Simulation summary

At the r²SCAN level, the Co_i defect in Si2CN4 (silicon carbodiimide nitride) [Aea2] (remark: a lower state may be missing) shows a Co site-projected magnetic moment inside the PAW augmentation sphere, defect charge +1 of 1.85 Bohr magnetons, a Co site-projected magnetic moment inside the PAW augmentation sphere, defect charge 0 of 1.21 Bohr magnetons and a Co site-projected magnetic moment inside the PAW augmentation sphere, defect charge -2 of 1.04 Bohr magnetons.